Task: estimate the PBEsol on HSE06 geometries result for the C_O-Ga_Al complex in α-Al₂O₃ (charge +3, spin 1/2, about C1 symmetry, nucleus: Al with 5 O at 1.76 to 2.08 Å and 1 C at 2.16 Å, 2.16 Å from the atom with the most spin) (remark: the isotropic part lacks core polarization).
Answer: ²⁷Al isotropic hyperfine coupling constant 35.2 MHz and ²⁷Al dipolar hyperfine coupling b (A∥ = a_iso + 2b) 4.74 MHz

Q: What does ωB97M-V/SMD//B3LYP-D4 give for the third transition state in the aqueous cleavage of the Si-O bond of Si(OH)3-OB(OH)3⁻ (a cluster model of borosilicate glass) by F⁻ with NH4⁺ (3 further explicit waters, etchant at 1 mol/L, its parts already together, associative path; at this point: Si-O breaks)?
A: The Si(central)–O(leaving) Wiberg index is 0.23, the q_IAO(central Si) is 1.93 e and the leaving O atom charge (IAO) is -0.77 e.